First-principles data

Q: What does SevenNet-l3i5+D3(BJ) (machine-learned potential) give for ordered Mg0.25Zn0.75Se (Cm)?
A: The bulk modulus B is 59 GPa.

Q: What does PBE give for YLuO3 (I4/mcm) (on the lattice of LaLuO3)?
A: The calculated smallest valence-to-conduction band gap at the same k-point is 2.128 eV.

Task: estimate the PBE result for CuAuTe (Cmcm) (remark: doubtful: it relaxed to a cell whose proportions differ from the given one's by over 8%).
Answer: heat of formation 0.06 eV per atom

Task: estimate the HSE06@PBE result for Ga2AlAs3 (Imm2) (+3% biaxial strain in the (001) plane).
Answer: calculated band gap 1.14 eV

Q: What does rev-vdW-DF2 give for ordered Sn0.5Ge0.5S (Pmn2_1)?
A: The volumetric mass density is 4.677 g/cc, the mean NN distance is 2.556 Å, the lattice parameter a is 3.850 Å, the length of lattice vector b is 10.89 Å, the c-axis lattice parameter is 4.325 Å and the average nearest-neighbor distance at the 3-coordinate S site is 2.575 Å.

Task: estimate the PBEsol result for ordered Ge1.5Si1.5N4 (P-6).
Answer: electron band mass 0.37 m_e

Task: estimate the PET-MAD-S 1.6 (machine-learned potential) result for Na4PNI2 (P3m1).
Answer: frequency of the lowest Γ-point optical mode (negative values denote imaginary frequencies) 35.02 cm⁻¹

Q: What does LDA give for zinc-blende ZnS (F-43m) (-1% biaxial strain in the (111) plane)?
A: The strain energy is 1.937 meV/atom and the average in-plane stress (tensile positive) is -1.712 GPa.

Q: What does SevenNet-0+D3(BJ) (machine-learned potential) give for Au2S (Pn-3m) (at 1.5 GPa) (remark: without LO-TO splitting)?
A: The maximum zone-center phonon frequency (no LO-TO splitting) is 397 cm⁻¹.

Q: What does r²SCAN give for CuVTiO4 (C2/m)?
A: The largest on-site spin moment is 1.860 Bohr magnetons.

Task: estimate the HSE06 result for MnSe (manganese(II) selenide) (I-4m2) (+2% biaxial strain in the (110) plane).
Answer: net spin moment 0.00 Bohr magnetons per atom

Q: What does optB88-vdW give for Mg2NbTe2 (P6_3/mmc) (remark: doubtful)?
A: The average DOS within approximately ±0.2 eV of the Fermi level is 1.605 states/eV per atom.

Q: What does PBE give for Zr2TiVSi4 (Pmmm) (at 5 GPa)?
A: The V/N is 15.4 Å³ per atom.

Q: What does PBE+D3(BJ) give for ordered MoSSe0.5Te0.5 (P3m1) (+1% uniaxial strain along [0001])?
A: The calculated band gap is 0.39 eV.

Task: estimate the LDA result for an isolated sheet of Y2Se2Te.
Answer: calculated band gap 0.89 eV

Q: What does RPBE give for Cd5Se2Te3 (I-4m2)?
A: The calculated smallest valence-to-conduction band gap at the same k-point is 0.714 eV.